Simulation summary

| Compound | Case | Functional | Remark | Result |
|---|---|---|---|---|
| 4-atom Rh nucleus on low-cristobalite SiO<sub>2</sub>(101) covered with 4.9 Si-CH<sub>3</sub> moieties per nm² | putative global minimum, unreacted with the surface | HSE06+D3(BJ)//r²SCAN+rVV10 | the same calculation in r2SCAN+rVV10 missed its lab check; an atom lies within the surface; rests on an intact structure that is metastable against reacting with the surface | energy per atom to break the cluster up completely into isolated adatoms on the surface 0.97 eV |
| 2-atom Cu cluster on the bare, p(2×2)-reconstructed Si(100) surface with buckled dimers | putative global minimum, unreacted with the surface | r²SCAN+rVV10 | this method missed its lab check; may include a change of the surface itself | energy per atom to break the cluster up completely into isolated adatoms on the surface 0.10 eV; dissociation energy for loss of one atom as an isolated adatom 0.19 eV; energy per metal atom referenced to the bulk phase of the metal 0.60 eV; energy released per atom on forming the adsorbed cluster from free gas-phase atoms (positive if exothermic) 3.53 eV |
| supported Co_2 cluster on θ-TaN(0001) terminated by a complete NH layer at the next N positions | putative global minimum, unreacted with the surface | r²SCAN+rVV10 | this method missed its lab check; rests on an intact structure that is metastable against reacting with the surface; the program warned about an electronic state; the slab's magnetism may be an artefact; an idealized termination | energy per atom to break the cluster up completely into isolated adatoms on the surface -0.38 eV; dissociation energy for loss of one atom as an isolated adatom -0.76 eV; energy released per atom on forming the adsorbed cluster from free gas-phase atoms (positive if exothermic) 2.57 eV |
| 6-atom Au cluster on Ru(0001), with a full layer of H in fcc hollows | putative global minimum, unreacted with the surface | RPBE | the same calculation in r2SCAN+rVV10 missed its lab check; a larger cell may hold a lower, longer shape; rests on an intact structure that is metastable against reacting with the surface | energy per atom to break the cluster up completely into isolated adatoms on the surface 0.50 eV; dissociation energy for loss of one atom as an isolated adatom 0.42 eV; energy per metal atom referenced to the bulk phase of the metal 0.68 eV; energy released per atom on forming the adsorbed cluster from free gas-phase atoms (positive if exothermic) 1.78 eV; fragmentation energy into adsorbed clusters of 4 and 2 atoms 0.10 eV; fragmentation energy into adsorbed clusters of 3 and 3 atoms -0.32 eV |